formula  space group  theory  result
MgNiRhAl  F-43m  r²SCAN  average Mg Bader charge 1.60 e; average Ni Bader charge -1.06 e; average Rh Bader charge -2.25 e; average Al Bader charge 1.71 e
CuInTiS4  Imma  HSE  calculated E_g (direct) 0.58 eV; calculated E_g (with SOC) 0.58 eV; calculated smallest direct gap including spin–orbit coupling (SOC) 0.58 eV
Mn3Cr2Ge3O12  Ia-3d  r²SCAN+U  average manganese spin moment with its induced spin polarisation included 5 μB; average chromium spin moment with its induced spin polarisation included 3 μB
strontium nitride fluoride  Fd-3m  GW (G₀W₀@r²SCAN)  calculated electronic band gap 2.8 eV
VPd2Au2  I4/mmm  r²SCAN  3d orbital population per V atom (occupied states) 3.7; occupied V 3d band centre relative to E_F -1.75 eV; 4d orbital population per Pd atom (occupied states) 9.3; occupied Pd 4d band centre relative to E_F -3.11 eV; 5d orbital population per Au atom (occupied states) 9.7; occupied Au 5d band centre relative to E_F -4.25 eV
FrCaP  P4/nmm  r²SCAN+rVV10  valence-band separation E_v1 − E_v2 0.00 eV
Fe13Ga9  C2/m  r²SCAN  J_s 1.33 T; spin polarisation at the Fermi level -21 %
Mg7Ga5Sn  Imm2  r²SCAN  average volume per atom 21 Å^3/atom
YPd5Ge2  Immm  r²SCAN  calculated electronic band gap 0.0 eV
calcium erbium sulfide  Pnma  r²SCAN  average volume per atom 23 Å^3/atom
La4PtAl12  Im-3m  r²SCAN  5d orbital population per La atom (occupied states) 2.7; occupied La 5d band centre relative to E_F -2.34 eV; 4f orbital population per La atom (occupied states) 0.1; occupied La 4f band centre relative to E_F -1.42 eV; 5d orbital population per Pt atom (occupied states) 9.0; occupied Pt 5d band centre relative to E_F -3.98 eV
CsKCeS3  C2/c  r²SCAN+rVV10 shifted to the HSE06 gap  refractive index n at 589 nm for polarisation normal to (100) 2.13; refractive index along the c axis at 589 nm 2.48; real part of the refractive index for E ∥ b at 589 nm 2.52
PbSn3Te4  Cmmm  r²SCAN+rVV10  bulk modulus K 46 GPa
YRhPt2  P4/mmm  r²SCAN  avg. Bader vol. (Y) 12.2 Å³; avg. Bader vol. (Rh) 16.8 Å³; avg. Bader vol. (Pt) 19.2 Å³
NiIrSe6  P-1  HSE  largest unsigned sphere-projected magnetic moment among selenium sites 0.20 μB
FeHfCl6  C2/c  r²SCAN+U+rVV10  size of the spin moment per iron atom with spin-orbit interaction included 3.61 μB
SrCu2GeSi  I4mm  r²SCAN  ε′(633 nm) 1.7; imaginary dielectric function ε_2(633 nm) 7.9
Ba2PtBiN  P4/mmm  r²SCAN+rVV10  average volume per atom 28 Å^3/atom
huntite-type TbCr3(BO3)4  -  r²SCAN+U  non-4f contribution to the total magnetic moment 9 μB per formula unit; magnetization μ₀M without 4f moments 0.54 T
Ba2La3Sn4  P21/c  r²SCAN  5p orbital population per Ba atom (occupied states) 6.0; occupied Ba 5p band centre relative to E_F -14.08 eV; 5d orbital population per La atom (occupied states) 2.1; occupied La 5d band centre relative to E_F -1.85 eV; 4f orbital population per La atom (occupied states) 0.1; occupied La 4f band centre relative to E_F -1.22 eV
thallium(I) orthovanadate  Imm2  r²SCAN  conduction-band effective mass along a 0.64 m₀; electron effective mass along the b axis 0.93 m₀; electron effective mass along c 6.5 m₀
CaAg2Au4Sn  R-3m  r²SCAN  L* value 88; CIELAB a* (+ red, − green) -1; colour coordinate b* -1; CIELAB chroma C* 1
Y6Sn2SbSe3  C2/m  r²SCAN+rVV10  4d orbital population per Y atom (occupied states) 2.0; occupied Y 4d band centre relative to E_F -2.98 eV; 5s orbital population per Sn atom (occupied states) 1.3; occupied Sn 5s band centre relative to E_F -7.37 eV; 5p orbital population per Sn atom (occupied states) 3.2; occupied Sn 5p band centre relative to E_F -1.72 eV
Fr2EuInI6  Fm-3m  r²SCAN+rVV10  electronic density of states N(E_F) with SO coupling 0.58 per eV per atom